With r2SCAN, we obtain for an O atom (bonded to 2 In and 2 Zn; to 1 In and 2 Zn without the defect; 3.51 Å from the defect) at interstitial H (charge -1; as a hydroxyl; nearest metals Zn at 2.5 Å, Zn at 2.7 Å, In at 2.7 Å, In at 3.0 Å and In at 3.0 Å) in a-In-Zn-O (cation ratio In:Zn = 2:1) (remark: such values missed their lab check; a learned potential made the glass; the structure isn't a minimum in HSE06; it may ionize in a larger cell; metals trap two of the electrons, and in HSE06 such forms are almost never as stable as charge +1; includes a lasting rearrangement of the glass) a C_Q (e²qQ/h) of ¹⁷O of 4.01 MHz and a ηQ of 0.79. With HSE06 on r2SCAN geometries, we obtain for an O atom (bonded to 4 Zn; 3.59 Å from the defect) at interstitial H (charge +1; as a hydroxyl; nearest metals Zn at 2.5 Å, Ga at 2.5 Å, Zn at 2.6 Å, Zn at 2.9 Å and Zn at 3.1 Å) in a-Ga-Zn-O (cation ratio Ga:Zn = 1:2) (remark: such values missed their lab check; a learned potential made the glass; the sign means little, as η is near 1) a C_Q (e²qQ/h) of ¹⁷O of 1.27 MHz. With LAK on r2SCAN geometries, we obtain for an O atom (bonded to 1 In and 2 Ga; 3.92 Å from the defect) at an O vacancy (charge 0; the missing O was bonded to 3 Ga; nearest metals Ga at 1.5 Å, Ga at 1.5 Å, Ga at 3.4 Å, Ga at 3.7 Å and Ga at 3.7 Å) in amorphous In-Ga oxide (In:Ga = 1:5) (remark: such values missed their lab check; a learned potential made the glass; includes a lasting rearrangement of the glass) a C_Q (e²qQ/h) of ¹⁷O of 5.00 MHz. With r2SCAN, we obtain for an O atom (bonded to 1 In, 1 Ga and 1 Zn; 3.60 Å from the defect) at an O vacancy with one H 3.5 Å away (charge -1; as H on metal; the missing O was bonded to 2 In and 1 Zn; the metals nearest to the vacant site are In at 1.6 Å, Zn at 1.7 Å, Zn at 1.8 Å, In at 3.6 Å and Zn at 4.0 Å) in amorphous In-Ga-Zn oxide (In:Ga:Zn = 2:1:2) (remark: such values missed their lab check; a learned potential made the glass; metals trap two of the electrons, and in HSE06 such forms are almost never as stable as charge +1) a C_Q (e²qQ/h) of ¹⁷O of 4.43 MHz and a ηQ of 0.59. With HSE06 on r2SCAN geometries, we obtain for an O atom (neighbours Ga at 1.79 Å (which has 4 O), Ga at 1.88 Å (5 O), Ga at 1.99 Å (5 O); 1.44 Å from the defect) at an O vacancy (charge +2; the missing O was bonded to 3 Ga; nearest metals Ga at 1.6 Å, Ga at 2.1 Å, Ga at 2.2 Å, Ga at 3.1 Å and Ga at 3.3 Å) in Ga2O3 with an amorphous structure (remark: such values missed their lab check; a learned potential made the glass; includes a lasting rearrangement of the glass) a C_Q (e²qQ/h) of ¹⁷O of 4.67 MHz and a ηQ of 0.47. Calculations on an O atom (bonded to 2 Ga and 1 Zn at 1.81 to 2.27 Å) in a-Ga-Zn-O (cation ratio Ga:Zn = 5:1) (defect-free, quenched sample 7) with r2SCAN with semicore states (remark: such values missed their lab check; a learned potential made the glass; the sign means little, as η is near 1) yield a C_Q (e²qQ/h) of ¹⁷O of -4.66 MHz. Calculations on an O atom (bonded to 1 In and 2 Ga; 2.69 Å from the defect) at an O vacancy holding one H (charge +1; as H on metal; the missing O was bonded to 3 Ga; nearest metals Ga at 1.9 Å, Ga at 1.9 Å, Ga at 2.6 Å, In at 3.2 Å and Ga at 3.3 Å) in a-In-Ga-O (cation ratio In:Ga = 1:2) with HSE06 on r2SCAN geometries (remark: such values missed their lab check; a learned potential made the glass) yield a C_Q (e²qQ/h) of ¹⁷O of 5.83 MHz. With LAK on r2SCAN geometries, we obtain for an O atom (of a hydroxyl; neighbours Zn at 2.11 Å (which has 5 O), In at 2.15 Å (5 O); H at 0.968 Å; 0.97 Å from the defect) at interstitial H (charge -1; as a hydroxyl; nearest metals In at 2.7 Å, Zn at 2.7 Å, Ga at 2.8 Å, Zn at 2.8 Å and Zn at 3.3 Å) in amorphous In-Ga-Zn oxide (In:Ga:Zn = 5:1:6) (remark: such values missed their lab check; a learned potential made the glass; it may ionize in a larger cell; metals trap two of the electrons, and in HSE06 such forms are almost never as stable as charge +1) a C_Q (e²qQ/h) of ¹⁷O of -6.70 MHz and a ηQ of 0.34. Calculations on an O atom (bonded to 2 Ga and 1 Zn; 3.01 Å from the defect) at an O vacancy holding one H (charge +1; as H on metal; the missing O was bonded to 1 In, 1 Ga and 2 Zn; nearest metals In at 2.0 Å, Zn at 2.1 Å, Zn at 2.3 Å, Ga at 2.5 Å and In at 3.6 Å) in amorphous indium gallium zinc oxide with an atomic ratio of In:Ga:Zn = 3:2:1 with HSE06 on r2SCAN geometries (remark: such values missed their lab check; a learned potential made the glass; includes a lasting rearrangement of the glass) yield a C_Q (e²qQ/h) of ¹⁷O of 6.21 MHz. Calculations on an O atom (bonded to 2 In and 1 Ga; to 3 In and 1 Ga without the defect; 3.26 Å from the defect) at an O vacancy holding one H (charge -1; as H on metal; the missing O was bonded to 4 In; nearest metals In at 2.0 Å, In at 2.2 Å, In at 2.4 Å, In at 2.6 Å and Ga at 3.4 Å) in a-In-Ga-O (cation ratio In:Ga = 2:1) with HSE06 on r2SCAN geometries (remark: such values missed their lab check; a learned potential made the glass; it may ionize in a larger cell; metals trap two of the electrons, and in HSE06 such forms are almost never as stable as charge +1; includes a lasting rearrangement of the glass) yield a C_Q (e²qQ/h) of ¹⁷O of 5.29 MHz. Calculations on an O atom (bonded to 1 Ga and 2 Zn; 3.82 Å from the defect) at interstitial H (charge -1; as a hydroxyl; nearest metals Ga at 2.5 Å, Zn at 2.6 Å, Zn at 2.7 Å, Ga at 2.7 Å and Ga at 3.6 Å) in a-Ga-Zn-O (cation ratio Ga:Zn = 1:1) with r2SCAN (remark: such values missed their lab check; a learned potential made the glass; metals trap two of the electrons; includes a lasting rearrangement of the glass; the sign means little, as η is near 1) yield a C_Q (e²qQ/h) of ¹⁷O of 3.75 MHz and a ηQ of 0.95. With LAK on r2SCAN geometries, we obtain for an O atom (bonded to 3 Ga; to 2 Ga without the defect; 2.83 Å from the defect) at an O vacancy with one H 3.6 Å away (charge -1; as H on metal; the missing O was bonded to 1 Ga and 3 Zn; the metals nearest to the vacant site are Zn at 1.2 Å, Ga at 1.6 Å, Zn at 2.4 Å, Ga at 3.0 Å and Ga at 3.5 Å) in amorphous In-Ga-Zn oxide (In:Ga:Zn = 1:3:2) (remark: such values missed their lab check; a learned potential made the glass; metals trap two of the electrons, and in HSE06 such forms are almost never as stable as charge +1) a C_Q (e²qQ/h) of ¹⁷O of 3.87 MHz. With r2SCAN, we obtain for an O atom (bonded to 1 Ga and 3 Zn; 3.27 Å from the defect) at interstitial H (charge -1; as H on metal; nearest metals Zn at 1.6 Å, Ga at 2.2 Å, Ga at 2.6 Å, Ga at 3.0 Å and Zn at 3.1 Å) in amorphous indium gallium zinc oxide with an atomic ratio of In:Ga:Zn = 1:1:4 (remark: such values missed their lab check; a learned potential made the glass; usually not the lowest form at this charge; includes a lasting rearrangement of the glass) a C_Q (e²qQ/h) of ¹⁷O of 4.38 MHz and a ηQ of 0.31. Calculations on an O atom (bonded to 1 Ga and 2 Zn; 3.78 Å from the defect) at interstitial H (charge -1; as a hydroxyl; nearest metals Ga at 2.4 Å, Zn at 2.4 Å, Zn at 2.5 Å, Ga at 3.0 Å and Ga at 3.4 Å) in a-Ga-Zn-O (cation ratio Ga:Zn = 2:1) with HSE06 on r2SCAN geometries (remark: such values missed their lab check; a learned potential made the glass; metals trap two of the electrons; includes a lasting rearrangement of the glass) yield a C_Q (e²qQ/h) of ¹⁷O of 4.65 MHz. With LAK on r2SCAN geometries, we obtain for an O atom (bonded to 2 In and 2 Ga; 3.64 Å from the defect) at an O vacancy holding one H (charge -1; as H on metal; the missing O was bonded to 2 In and 1 Ga; nearest metals In at 2.0 Å, In at 2.1 Å, Ga at 2.1 Å, Zn at 2.7 Å and Zn at 3.2 Å) in amorphous In-Ga-Zn oxide (In:Ga:Zn = 2:1:1) (remark: such values missed their lab check; a learned potential made the glass; it may ionize in a larger cell; metals trap two of the electrons, and in HSE06 such forms are almost never as stable as charge +1) a C_Q (e²qQ/h) of ¹⁷O of -2.71 MHz. With r2SCAN with semicore states, we obtain for an O atom (bonded to 3 In and 1 Ga at 1.93 to 2.30 Å) in amorphous indium gallium zinc oxide with an atomic ratio of In:Ga:Zn = 3:1:1 (defect-free, quenched sample 5) (remark: such values missed their lab check; a learned potential made the glass) a C_Q (e²qQ/h) of ¹⁷O of 1.74 MHz.